First-principles data

HSE06 gives Li2ZrBr4Cl2 (space group C2/c) a calculated smallest direct gap of 4.14 eV. r2SCAN+U gives double perovskite CrCa2SbO6 a calculated smallest direct gap of 2.29 eV. r2SCAN predicts that monoclinic IrV5Si2 (space group C2) has a volume of 12.8 Å³ per atom. r2SCAN+U predicts that CeCrOsO6 (space group P21/c) has a mass density of 7.58 g/cm3. r2SCAN predicts that hexagonal Sn3CuTi5 (space group P63/mcm) has a largest atomic magnetic moment of 0.65 Bohr magnetons, a μ_0M_s of 0.17 T, a magnitude of the spin polarization at the Fermi level of 9 % and a magnetic energy difference ΔE = E_other − EFM (lowest-energy other order) of 9 meV per magnetic atom. HSE06 predicts that SrN2 (space group I4/mmm) (no spin) has a calculated bandgap energy of 0.00 eV. HSE06 gives CrVO4-type InPO4 (space group Cmcm) a ΔHf of -2.13 eV per atom. r2SCAN+U gives monoclinic Co2Cs2O5 (space group Cm) a largest atomic magnetic moment of 2.79 Bohr magnetons, a μ_0M_s of 0.00 T and a magnetic energy difference ΔE = E_other − EFM (lowest-energy other order) of -387 meV per magnetic atom. an independent-particle absorption spectrum (r2SCAN, shifted to HSE06's gap) gives triclinic SnP2Se2S4 (space group P1) (gap: HSE06, wavelength: 589, thickness: 500) a calculated blueshift of the optical absorption onset from the electronic band gap of 0.30 eV, a polarization anisotropy of the absorption onset of 0.11 eV, an absorption coefficient at 589 nm of 5.33 per μm, a theoretical maximum solar cell efficiency for a film 500 nm thick of 20.3 %, an index of refraction n for 589 nm light of 3.26 and a birefringence Δn at 589 nm of 0.516. r2SCAN+U predicts that monoclinic Pd2MnLiO6 (space group C2/m) has a volume of 11.4 Å³ per atom. HSE06 predicts that KNaWO2F4 (space group P4/nmm) has a calculated bandgap energy of 4.07 eV. r2SCAN gives cubic Ga3RuGd (space group Pm-3m) a volume of 17.6 Å³ per atom. PBE force theorem, mean field gives infinite-layer FeSrO2 (transition: Néel) a Néel temperature in the mean-field approximation (force theorem) of 1060 K. PBE+U predicts that triclinic OsFeSr2O6 (space group P-1) has a total magnetic moment per atom of 0.00 Bohr magnetons per atom. r2SCAN+rVV10 predicts that triclinic BeSbF5 (space group P1) has a mass density of 3.87 g/cm3, an energy relative to competing phases of 24 meV/atom and an atomization energy per atom of 4.51 eV per atom. r2SCAN gives LuZr4Ga3 (space group Cmcm) a ΔHf of -0.56 eV per atom.